DFT results

Q: What does r²SCAN give for strontium rhodium silicide (SrRh3Si2) in Imma?
A: The volume per atom is 16 Å³/atom.

Q: What does r²SCAN give for TlLaO in P4/nmm?
A: The volume per atom is 24 Å³/atom.